We ran r2SCAN+rVV10 on the etch step F(g) → F (on the site's own Sn), with the surface's Si-Si parted, and Si-F formed, and Sn-F parted (the first reaction of F• near the Sn-Si back bond of (*Si)SnF3; once the site has reacted with 2 F2; Sn in place of the reacting Si atom) on Si(100)-(2×1) slab fully F-capped at the dimers, one F per dimer atom (1.18 nm² surface cell) and found that its r(Sn–F) for the newly formed bond, product is 1.89 Å.